## monoclinic In2Sc2LaN5 (space group C2/m)
GGA-PBEsol results
average electron effective mass: 0.49 mₑ

## Cs2HOCl (space group P21/m)
r²SCAN results
average electron effective mass: 0.41 mₑ

## rhombohedral LuLiC2O6 (space group R-3)
rMS-RPBEl results
average electron effective mass: 1.06 mₑ

## tetragonal CaS2 (calcium disulfide) (space group I4/mcm)
LDA results
average electron effective mass: 0.58 mₑ

## tetragonal AlGa2P2As (space group I-4m2)
LDA (VWN) results
average electron effective mass: 0.12 mₑ

## tetragonal Al2CuAsS2 (space group I-4m2)
r²SCAN results
average electron effective mass: 0.33 mₑ

## CaAl2SnO6 (space group R3)
r2SCAN+D3(BJ) results
average electron effective mass: 0.42 mₑ

## NaTaOCl4 (space group C2)
LDA results
average electron effective mass: 0.88 mₑ

## tetragonal BeCsP (space group P4/nmm)
r²SCAN results
average electron effective mass: 0.28 mₑ

## rhombohedral IrKS2 (space group R-3m)
WC results
average electron effective mass: 0.38 mₑ

## SrMg2S3 (space group P-3m1)
GGA-PBEsol results
average electron effective mass: 0.45 mₑ

## ScGa2AlN4 (space group P-4m2)
optB88-vdW results
average electron effective mass: 0.28 mₑ

## rhombohedral ordered Cd0.6Hg0.4Te (space group R3m)
r²SCAN results
remark: doubtful: the gap is so narrow that the bands may be inverted
average electron effective mass: 0.03 mₑ

## rhombohedral BiAgLiAsO6 (space group R3)
HSE results
average electron effective mass: 0.38 mₑ

## rhombohedral KHCl2 (space group R-3m)
BEEF-vdW results
average electron effective mass: 0.54 mₑ

## Be2Cd3S3Te2 (space group R3m)
HSE results
average electron effective mass: 0.20 mₑ

## half-Heusler BiCoHf (space group F-43m)
r²SCAN results
average electron effective mass: 1.38 mₑ

## ScIn2AlN4 (space group R3m)
mBEEF results
remark: doubtful
average electron effective mass: 0.21 mₑ

## TiZr2S3Se3 (space group P3m1)
SCAN results
remark: doubtful
average electron effective mass: 0.88 mₑ

## Lu2S2Te (space group P-3m1)
r²SCAN results
average electron effective mass: 0.40 mₑ

## monoclinic Sr2H4Se3S (space group Cm)
r2SCAN+D3(BJ) results
remark: doubtful
average electron effective mass: 0.60 mₑ

## trigonal ordered Ba0.5Sr0.5SO4 (space group P-3m1)
TASK results
average electron effective mass: 0.71 mₑ

## orthorhombic Ga2In2YN5 (space group Imm2)
BEEF-vdW results
average electron effective mass: 0.10 mₑ

## ZnInGaTe2Se2 (space group C2)
rSCAN results
remark: doubtful
average electron effective mass: 0.14 mₑ